{"formula": "La2O3 (0001) (hexagonal, hydroxylated, 10.0 OH/nm²)", "case": "reaction O-AlMe(OiPr)* + H2O → O-Al(OH)(OiPr)* + CH4 (co-reactant's ligand exchange; following O-H* + AlMe2(OiPr) → O-AlMe(OiPr)* + CH4; the grafted Al is bonded to one O and one OH of the surface), lateral cell area of 1.20 nm²", "xc": "transition-state theory on ωB97M-V//r²SCAN+rVV10", "remark": "r2SCAN+rVV10 missed its lab check on barriers", "log10 of the rate constant of crossing the barrier in s⁻¹ (from the adsorbed state, 300 °C)": 1.9, "log10 of the rate constant of crossing the barrier in s⁻¹ (from the adsorbed state, 400 °C)": 3.5}
{"formula": "α-cristobalite SiO2(101) with 4.9 single silanols per nm²", "case": "reaction O-H* + SiF4 → O-SiF3* + HF (first ligand exchange), 1.63 nm² cell", "xc": "transition-state theory on r²SCAN+rVV10", "remark": "this method missed its lab check on barriers", "log10 of the rate constant of crossing the barrier in s⁻¹ (from the adsorbed state, 300 °C)": 4.6, "log10 of the rate constant of crossing the barrier in s⁻¹ (from the adsorbed state, 400 °C)": 5.5}